Simulation summary

1. NdGa3(BO3)4 [R32], N on O's site, site 9e at 0.59 0 0.5: r2SCAN with HSE06 band edges (remark: further charges may be stable) no. of unpaired electrons for defect charge 0 1, no. of unpaired electrons for defect charge -1 0.00
2. CsCu2Sc3Te6 [C2/m], (710) surface, ending in CuTe over CsSc3Te4, from the bulk band edges: r2SCAN+rVV10 electron affinity χ 4.23 eV